First-principles data

We ran RPBE on rescaled r2SCAN geometries on a suspended (100)-oriented film, 0.73 nm in thickness, of cubic AlPt (P213) (film of 6 atomic layers, two mixed Al/Pt surfaces cut 0.92 Å above the underlying Al/Pt layer, top surface covered with an ordered oxygen adlayer of 4.2 atoms nm⁻²) and found that its density of states at the Fermi level (per atom of the conductor) is 0.386 states/(eV atom).
We ran PBEsol on rescaled r2SCAN geometries on a suspended (100)-oriented film, 1.7 nm in thickness, of cubic gold dialuminide (AuAl2) (Fm-3m) (11-atomic-layer slab with two Al-terminated surfaces) and found that its density of states at the Fermi level is 0.442 states/(eV atom).